First-principles data

| Formula | Space group | Case | Theory | Remark | Highest-frequency Γ mode without LO–TO splitting [cm-1] |
|---|---|---|---|---|---|
| BeZn4S5 | I-4m2 | (001)-plane biaxial strain: -1.2% | HISS | without LO-TO splitting | 595 |